DFT results

With HSEsol, we obtain for AlRb2S2I (space group Ama2) a volume per atom of 37 A^3/atom.
With HSE, we obtain for thulium(III) hydroxide (Tm(OH)3) (space group P63/m) (remark: 4f levels left out) a calculated bandgap energy of 5.5 eV.
With r2SCAN+rVV10 fit to orders, we obtain for MnHgS2 (space group I-42d) a magnon bandwidth W from a fit to the energies of magnetic configurations of 44 meV, a θCW (fit to energies of magnetic configurations) of -526 K and a magnon velocity from energy mapping of 18.4 km/s.
Calculations on FeLiSiO4 (space group I-4) with r2SCAN+U yield a volume per atom of 12 A^3/atom.
With r²SCAN, we obtain for Ca4Fe4O11 (space group P1) a maximum magnetic moment on an individual atom of 3.61 μ_B, a saturation magnetization of 0.43 T, a spin polarization ratio at the Fermi energy (absolute value) of 9 % and a FM stabilisation energy against the most favourable competing order of -143.5 meV per magnetic atom.
With r2SCAN+rVV10, we obtain for PdI3Cl (space group Cc) a volume per atom of 31 A^3/atom.
With r²SCAN, we obtain for RuAlSrO5 (space group C2/c) an E_form of -2.4 eV atom⁻¹.
With HSE, we obtain for GeOS (space group R-3) a calculated smallest direct gap of 4.10 eV.
With r2SCAN+rVV10, we obtain for Mn3Bi2Se6 (space group C222) a maximum magnetic moment on an individual atom of 4.13 μ_B, a saturation magnetization of 0.20 T and a FM stabilisation energy against the most favourable competing order of -312 meV per magnetic atom.
With r2SCAN+U, we obtain for CrO2 (space group I4/m) an E_form of -2.0 eV atom⁻¹. When CrO2 (TiO2 type) is measured, the formation enthalpy is -598 kJ/mol.
Calculations on YRhB2O6 (space group R-3) with r2SCAN+rVV10 yield an E_form of -2.6 eV atom⁻¹.
Calculations on Sn2InK (space group P212121) with r²SCAN yield a volumetric mass density of 5.05 g/cc, an E_hull (compound itself excluded from the hull) of 7 meV atom⁻¹ and a cohesive energy Ec of 2.70 eV atom⁻¹.